Q: What does Meep, on r2SCAN+U with the gap of HSE06 give for Al2WO6 (P42/mnm)?
A: The wire-grid extinction ratio at 193 nm is 12.3 dB and the wire-grid transmittance at 193 nm is 27 %.

Task: estimate the Meep, on r2SCAN+rVV10 with the gap of HSE06 result for Ba2OSe (P3121).
Answer: wire-grid extinction ratio at 193 nm 31.4 dB and wire-grid transmittance at 193 nm 28 %

Q: What does an index that was given by hand give for YAg3OBr4 (P4/nmm) (gap: HSE06, wavelength: 193, period: 100, width: 30, height: 150) (remark: with an index that was given by hand)?
A: The wire-grid extinction ratio at 193 nm is 62.9 dB, the wire-grid transmittance at 193 nm is 28 %, the film's refractive index n at 193 nm is 2.21 and the film's extinction coefficient k at 193 nm is 1.18.

Q: What does Meep, on r2SCAN give for CaYSbS (R3m)?
A: The wire-grid extinction ratio at 193 nm is 25.4 dB and the wire-grid transmittance at 193 nm is 28 %.

Task: estimate the Meep, on r2SCAN with the gap of HSE06 result for Mg2Cd2Te3I2 (I-4m2) (gap: HSE06, wavelength: 193, period: 100, width: 30, height: 150).
Answer: wire-grid extinction ratio at 193 nm 28.9 dB and wire-grid transmittance at 193 nm 27 %

Q: What does Meep, on r2SCAN with the gap of HSE06 give for Ba4La4AlTi7O21N3 (P1)?
A: The wire-grid extinction ratio at 193 nm is 47.1 dB.

Q: What does Meep, on r2SCAN+U with the gap of HSE06 give for CuTaO3 (C2/m)?
A: The wire-grid extinction ratio at 193 nm is 37.3 dB and the wire-grid transmittance at 193 nm is 24 %.

Q: What does Meep, on r2SCAN with the gap of HSE06 give for spinel Sn3N4 (Fd-3m)?
A: The wire-grid extinction ratio at 193 nm is 45.7 dB and the wire-grid transmittance at 193 nm is 16 %.

Task: estimate the Meep, on r2SCAN with the gap of HSE06 result for Gd8Sc8W7TeO48 (P1).
Answer: wire-grid extinction ratio at 193 nm 44.9 dB and wire-grid transmittance at 193 nm 28 %

Q: What does Meep, on r2SCAN+rVV10 give for Mg2Hg2Te3I2 (P-3m1)?
A: The wire-grid extinction ratio at 193 nm is 24.2 dB and the wire-grid transmittance at 193 nm is 29 %.

Task: estimate the Meep, on r2SCAN with the gap of HSE06 result for ordered CoFe2Te0.5Se2.5 (Pmm2).
Answer: wire-grid extinction ratio at 193 nm 43.0 dB and wire-grid transmittance at 193 nm 29 %

Task: estimate the Meep, on r2SCAN with the gap of HSE06 result for BaHfS3 (R-3).
Answer: wire-grid extinction ratio at 193 nm 36.9 dB and wire-grid transmittance at 193 nm 23 %

Task: estimate the Meep, on r2SCAN with the gap of HSE06 result for Al3Ti4Ta2NbO20 (Cm).
Answer: wire-grid extinction ratio at 193 nm 48.8 dB and wire-grid transmittance at 193 nm 28 %

Task: estimate the Meep, on r2SCAN with the gap of HSE06 result for SrBiO2Br (Pnma).
Answer: wire-grid extinction ratio at 193 nm 36.8 dB and wire-grid transmittance at 193 nm 23 %

Q: What does Meep, on r2SCAN+rVV10 give for Ga2BiSb (I-42d)?
A: The wire-grid extinction ratio at 193 nm is 10.1 dB and the wire-grid transmittance at 193 nm is 28 %.

Task: estimate the Meep, on r2SCAN with the gap of VASP's rev-vdW-DF2 result for ZnAs2Cl2 (R-3m) (gap: own, wavelength: 193, period: 100, width: 30, height: 150).
Answer: wire-grid extinction ratio at 193 nm 23.5 dB and wire-grid transmittance at 193 nm 28 %